First-principles data

Within HSE06 with spin–orbit coupling, holes in KNO3 phase IV [Pnma] (remark: The holes are so heavy that they may hop rather than move in bands, which the calculation assumes) is found to have a Seebeck coefficient at 600 K (doping 1e+18 per cm³) of 847 μV/K, a Seebeck coefficient at 600 K (doping 1e+19 per cm³) of 649 μV/K, a Seebeck coefficient at 600 K (doping 1e+20 per cm³) of 450 μV/K and a Seebeck coefficient at 600 K (doping 1e+21 per cm³) of 251 μV/K.
Within HSE06 with spin–orbit coupling, electrons as charge carriers in alpha-KO₈W₂Y is found to have a Seebeck coefficient at 600 K (doping 1e+18 per cm³) of -774 μV/K, a Seebeck coefficient at 600 K (doping 1e+19 per cm³) of -575 μV/K, a Seebeck coefficient at 600 K (doping 1e+20 per cm³) of -377 μV/K and a Seebeck coefficient at 600 K (doping 1e+21 per cm³) of -179 μV/K.
Within r2SCAN with spin–orbit coupling, p-type carriers in chalcopyrite CdGeP₂ [I4̄2d, #122] is found to have a Seebeck coefficient at 600 K (doping 1e+18 per cm³) of 562 μV/K, a Seebeck coefficient at 600 K (doping 1e+19 per cm³) of 370 μV/K, a Seebeck coefficient at 600 K (doping 1e+20 per cm³) of 210 μV/K and a Seebeck coefficient at 600 K (doping 1e+21 per cm³) of 96 μV/K.
Within HSE06 with spin–orbit coupling, electrons as charge carriers in CaGa₂S₄ [Cccm, #66] is found to have a Seebeck coefficient at 600 K (doping 1e+18 per cm³) of -612 μV/K, a Seebeck coefficient at 600 K (doping 1e+19 per cm³) of -415 μV/K, a Seebeck coefficient at 600 K (doping 1e+20 per cm³) of -224 μV/K and a Seebeck coefficient at 600 K (doping 1e+21 per cm³) of -62 μV/K.